Simulation summary

Formula & System & Theory & Remark & Result \\
\hline
Si→Bi substitution at the NiSi(001)/Si(001) junction interface & 1.12×10¹⁴ per cm² & DFT-r2SCAN & the contact is strongly strained; the reference site may not be converged; a lone dopant may differ; an idealized interface; this method failed its lab check & energy of segregation from the silicon interior to the interface -1.43 eV; E(solute at interface) − E(solute in bulk NiSi) -2.34 eV; impurity energy in bulk NiSi relative to bulk silicon 0.91 eV \\
cubic BaF2 (110)/half-Heusler DyNiSb (110) interface & - & r2SCAN+rVV10 with HSE06 band edges & 4f levels left out & valence band offset (BaF2 relative to DyNiSb) -5.72 eV; conduction band offset (BaF2 relative to DyNiSb) 2.68 eV \\